DFT (LDA) predicts that a (100) film of Mg2Ru2Sn (about 10 Å thick (on the ordered crystal's own axes)) has a N(E) within ~0.2 eV of E_F of 1.022 states/eV per atom.

DFT (PBEsol) predicts that ZrPtZn₂ (No. 216) has a C44 of 58.12 GPa and a ν_VRH of 0.413.